Computed values

| Compound | Space group | System | Theory | Remark | Result |
|---|---|---|---|---|---|
| an isolated pair of neutral Be and V atoms | - | lowest electronic state found, spin-unrestricted | scalar-relativistic LDA | unlike r2SCAN's | net number of unpaired electrons at 0.25 Å 3; net number of unpaired electrons at 1.3 Å 1; net number of unpaired electrons at 1.4 Å 1; net number of unpaired electrons at 1.5 Å 3 |
| alpha-gallium nitride | - | $\mathrm{V_{Ga}}$–$\mathrm{F_{i}}$ center, charge -1, spin 1/2, about C1 symmetry, nucleus: N with 4 Ga at 1.94 to 1.96 Å, 2.93 Å from the atom with the most spin | HSE06 hybrid DFT | - | site-projected net spin of p character (PAW sphere) 0.024 electrons |
| beta-silicon nitride | P6$_3$/m | $\mathrm{Pt_{i}}$ center, minimum-energy configuration at every charge state | DD-r2SCAN | not checked against measurements | algebraically smallest eigenvalue of P$_{ij}$, the elastic dipole tensor, in the 0 charge state (positive if the crystal expands) 5.1 eV; intermediate eigenvalue of the elastic dipole tensor in charge state 0 (positive for lattice expansion) 5.1 eV; maximum eigenvalue of the elastic dipole tensor P$_{ij}$ for q = 0 (positive = expansive) 7.7 eV |
| single gas-phase pair of neutral Br and Rb atoms | - | ΔE = E$_{pair}$ − ΣE_atom, lowest electronic state identified | scalar-relativistic ωB97M-V | not checked against measurements | energy relative to the separated atoms at R = 1.3 Å 57.59 eV; energy relative to the separated atoms at R = 1.4 Å 40.56 eV; energy relative to the separated atoms at R = 1.5 Å 29.25 eV; energy relative to the separated atoms at R = 1.6 Å 20.86 eV; energy relative to the separated atoms at R = 1.8 Å 9.203 eV; energy relative to the separated atoms at R = 2 Å 2.697 eV |
| gaseous i-C3F7I | - | name: heptafluoro-2-iodopropane | ωB97M-V//ωB97X-D3(BJ) | - | VIE 10.36 eV; adiabatic ionization energy 10.19 eV |
| Cu(111) with adsorbed CNH | - | - | rev-vdW-DF2 | this method missed its lab check | formation energy referenced to gas-phase CH$_4$, NH$_3$ and H$_2$ 2.67 eV |
| amorphous Si2N2O with 1.7 NH2, 3.4 OH and 3.4 NH per nm² | - | recoil ejection of NH2 from the surface, kick along the outward normal to the group NH2 as a whole, which has 1 N-Si bond to the surface and whose N lies 0.66 Å below the highest atom, 1.18 nm² cell at 0 K | PBEsol on r2SCAN geometries | not checked against measurements; a learned potential made the glass | energy to remove a neutral NH$_2$ fragment to infinity without any relaxation 5.32 eV |
| dissociation of SiHN(C(CH$_3$)(NCH$_3$))(CH$_3$)* into SiN(C(CH$_3$)(NCH$_3$))(CH$_3$)* and H* on Si-terminated IrSi(011) (b < a < c setting) | - | - | rev-vdW-DF2 | this method missed its lab check | activation barrier relative to the adsorbed reactant 0.62 eV |
| otherwise H-covered Si(001)-2×1 with unrebonded SB steps | - | reaction Si2H6(g) → Si2H5* + H* (dissociative adsorption) at two neighbouring atoms of a step's edge (bare Si and bare Si), 4.73 nm² cell | transition-state theory on r2SCAN+rVV10 | this method missed its lab check on barriers; a spin crossing wasn't calculated; its electronic state is in doubt | base-10 logarithm of the per-site rate (s⁻¹, per free site) of barrier crossing from the gas at 1 Torr and 400 °C 2.9; base-10 logarithm of the per-site rate (s⁻¹, per free site) of barrier crossing from the gas at 1 Torr and 600 °C 2.8; base-10 logarithm of the per-site rate (s⁻¹, per free site) of barrier crossing from the gas at 1 Torr and 800 °C 2.7; base-10 logarithm of the per-site rate (s⁻¹, per free site) of barrier crossing from the gas at 1 Torr and 1000 °C 2.7; log k (base 10, s⁻¹) referenced to the adsorbed state, T = 400 °C 10.8; log k (base 10, s⁻¹) referenced to the adsorbed state, T = 600 °C 11.1 |
| gaseous Ru(PF3)4 | - | - | ωB97M(2)//PBE0-D3(BJ) | - | singlet–triplet gap, E(triplet) − E(singlet) 51.6 kJ/mol |
| dissociation of an isolated WCl$_2$Br$_2$ molecule into WCl$_2$Br and Br⁻ upon capture of a free electron | - | - | PBE0-D3(BJ)//ωB97X-D3(BJ) | not checked against measurements | thermochemical threshold at 0 K 0.01 eV |
| SeH⁻ + NH$_2$⁺ ion-pair channel of gas-phase SeH(NH$_2$) under electron impact | - | - | CCSD(T)//ωB97X-D3(BJ) | not checked against measurements | thermochemical threshold at 0 K 11.32 eV |
| amorphous In-Ga-Zn oxide (In:Ga:Zn = 1:4:1) | - | O atom (bonded to 2 In and 1 Zn; to 2 In, 1 Ga and 1 Zn without the defect; 3.93 Å from the defect) at an O vacancy holding one H (charge -1; as H on metal; the missing O was bonded to 3 Ga; nearest metals Ga at 1.8 Å, Ga at 2.0 Å, Ga at 2.3 Å, In at 2.8 Å and Ga at 2.9 Å) | r2SCAN meta-GGA | such values missed their lab check; a learned potential made the glass; metals trap two of the electrons, and in HSE06 such forms are almost never as stable as charge +1; includes a lasting rearrangement of the glass | nuclear quadrupole coupling constant C_Q of ¹⁷O 4.97 MHz; quadrupolar asymmetry parameter η$_Q$ 0.24 |
| glassy MgSiO$_3$ | - | one H2 molecule, deepest energy well in a single cell, centered 2.45 Å from the closest atom of the undisturbed matrix, with a closest contact of 2.43 Å between H and Mg | rev-vdW-DF2 on r2SCAN+rVV10 geometries | not checked against measurements; a learned potential made the glass | E$_{sol}$ (vs. free gas, < 0 if bound) -0.08 eV |
| gas-phase dissociative ionization e⁻ + SnCl3(OEt) → SnCl3⁺ + OEt + 2 e⁻ | - | - | r2SCAN-D4//ωB97X-D3(BJ) | not checked against measurements; a structure keeps a stray imaginary mode | thermochemical threshold at 0 K 11.58 eV |
| N on O's site in a stack of amorphous HfO2 between Ru(0001) electrodes | - | 1.4 Å from the electrode's outer plane at interface 1, at a site bonded to 3 Hf + 1 Ru, 10.5×10¹³ per cm² | r2SCAN meta-GGA | one site in one model; the defect moves or rebonds away from this site; includes a wider rearrangement of the stack; not checked against measurements | E$_f$ at the electrode's E$_F$ (N$_2$ and O$_2$ molecule references) 2.88 eV |
| gas-phase dissociation Ga(O)Me⁻ → GaMe + O⁻ | - | - | ωB97M-V//ωB97X-D3(BJ) | not checked against measurements | 0 K dissociation energy 3.28 eV |
| amorphous In-Ga-Zn oxide (In:Ga:Zn = 5:1:6) | - | Zn atom (bonded to 4 O; 3.09 Å from the defect) at an O vacancy holding one H (charge -1; as H on metal; the missing O was bonded to 1 In, 1 Ga and 1 Zn; nearest metals Ga at 1.6 Å, In at 2.2 Å, Zn at 2.9 Å, In at 3.3 Å and In at 3.5 Å) | r2SCAN meta-GGA | such values missed their lab check; a learned potential made the glass; it may ionize in a larger cell; metals trap two of the electrons, and in HSE06 such forms are almost never as stable as charge +1 | zinc-67 quadrupolar coupling C_Q -17.4 MHz; quadrupolar asymmetry parameter η$_Q$ 0.43 |
| CuCl$_2$(001) slab | - | reaction Cu* + 2 Cl* + 2 THF(g) → Cu vacancy + CuCl2(THF)2(g) at a top Cu atom (originally bonded to 4 Cl), in-plane supercell area: 1.67 nm2 | r2SCAN+rVV10 | not checked against measurements; a lower magnetic state may exist | ΔE$_{rxn}$ per atom removed (overall reaction) 1.87 eV |
| the gas-phase dissociative electron attachment e⁻ + WSCl3 → WCl3⁻ + S | - | - | ωB97M-V//ωB97X-D3(BJ) | not checked against measurements | thermochemical threshold at 0 K 2.91 eV |
| H-covered Si(001)-2×1, with its top three layers of Ge | - | reaction H* + H* → H2(g) (recombinative desorption) at neighbouring atoms of two dimers in one row (Ge-H and Ge-H), 2.36 nm² cell | rev-vdW-DF2//r2SCAN+rVV10 | r2SCAN+rVV10 missed its lab check on barriers; its electronic state is in doubt; no saddle was found | E$_{act}$ 1.37 eV |
| gaseous Fe(allyl)2⁻ | - | quartet, anion of: bis(allyl)iron | PBE0-D3(BJ)//ωB97X-D3(BJ) | a ground state's spin is unsure | ΔE$_{el}$(quartet → doublet) 0.26 eV |
| amorphous indium gallium zinc oxide with an atomic ratio of In:Ga:Zn = 1:1:4 | - | O vacancy (charge +1; the missing O was bonded to 1 Ga and 2 Zn; nearest metals Ga at 1.8 Å, Zn at 2.0 Å, Zn at 2.3 Å, Zn at 3.1 Å and Zn at 3.1 Å) | HSE06 hybrid DFT | not checked against measurements; a learned potential made the glass | relative energy E$_{rel}$ (zero at the mean of the two neighboring charge states, positive for a never-stable form) 0.53 eV |
| anatase TiO2 with 1 Ba for Ti and 2 Ta for Ti in 8 formula units | - | lowest arrangement found, stress-free | DFT-LDA | the same calculation in r2SCAN+rVV10 missed its lab check; the rutile cell is probably only metastable; the rutile cell is partly reconstructed; these methods wrongly put other TiO2 phases below rutile | total-energy difference (this phase minus rutile) -147.2 meV per formula unit |
| ferroelectric orthorhombic hafnium oxide | - | $\mathrm{Al_{Hf}}$ center | DD-RSH-CAM | this method missed its lab check | most positive stable charge 1 e; lowest stable charge state -1 e |
| gas-phase dissociative electron attachment e⁻ + InMe2(vinyl) → InMe2 + C2H3⁻ | - | - | ωB97M-V//ωB97X-D3(BJ) | not checked against measurements | thermochemical threshold at 0 K 2.40 eV |
| clean (10$\bar{1}$0) facet of AlN | - | etch step Br2(g) → Br (on 1 Al and 1 N) + Br (on 1 Al) (Br2 breaking its Br-Br bond), lateral cell size: 0.93 nm² | r2SCAN+rVV10 | - | ZPE correction to the activation energy from the adsorbed state -0.02 eV; zero-point vibrational energy (ZPVE) contribution to the transition state energy relative to isolated reactants 0.00 eV; ZPE correction to the reactant adsorption energy 0.01 eV; zero-point vibrational energy (ZPVE) contribution to the reaction energy from isolated reactants to product -0.01 eV |
| Ni(CH3NC(CH3)NCH2) adsorbed on Ni-terminated δ-Ni2Si(100) (axes b < a < c) | - | - | rev-vdW-DF2 | - | q$_{Bader}$(ads) -0.33 e; ΔΦ (after minus before adsorption) at one adsorbate per 1.05 nm² -1.19 eV; ω$_{max}$ of the adsorbate (harmonic) 3099 1/cm |
| non-crystalline Ga$_2$O$_3$ | - | Ga atom (bonded to 4 O; 3.85 Å from the defect) at an O vacancy (charge +2; the missing O was bonded to 3 Ga; nearest metals Ga at 1.9 Å, Ga at 2.1 Å, Ga at 2.3 Å, Ga at 3.0 Å and Ga at 3.1 Å) | HSE06 on r2SCAN geometries | such values missed their lab check; a learned potential made the glass; includes a lasting rearrangement of the glass | ⁷¹Ga quadrupole coupling constant (C_Q) 22.6 MHz |
| 4H-polytype SiC, (000$\bar{1}$) surface with bilayer steps, remaining dangling bonds terminated by H | - | reaction Si2H6(g) → SiH3* + SiH3* (dissociative adsorption; SiH3 goes to the C atom and SiH3 to the Si atom) at an atom of a step's edge and a top atom bonded to it (bare Si and bare C), 2.62 nm² simulation cell | rev-vdW-DF2//r2SCAN+rVV10 | r2SCAN+rVV10 missed its lab check on barriers | energy barrier measured from the adsorbed state 0.02 eV; ΔE‡ measured from the infinitely separated reactants -0.52 eV; E$_a$,overall (largest energy increase from any state to a later one) 0.02 eV |
| surface step AlI* + H* → Al* + HI* on a NiAl(110) surface terminated by both Al and Ni | - | - | harmonic transition-state theory on r2SCAN+rVV10//rev-vdW-DF2 | the same calculation in rev-vdW-DF2 missed its lab check on barriers; only an estimate, as no saddle converged | log₁₀(k$_1$/s⁻¹), forward step, per site with θ = 1 for each adsorbed reactant, T = 200 °C -13.5; log₁₀(k$_1$/s⁻¹), forward step, per site with θ = 1 for each adsorbed reactant, T = 300 °C -8.7; log₁₀(k$_1$/s⁻¹), forward step, per site with θ = 1 for each adsorbed reactant, T = 400 °C -5.3; log10 k$_b$ (s⁻¹ per site, unit coverages) at 300 °C 10.9 |
| (111) surface of aluminum carrying 3.6 I per nm² on the terrace | - | etch step *AlI2 + *I → AlI3(g) (the Al is an adatom, and takes I from the terrace), in-plane supercell area: 1.10 nm2 | r2SCAN+rVV10 | not checked against measurements | energy of the desorbed gaseous product relative to its adsorbed state 1.82 eV |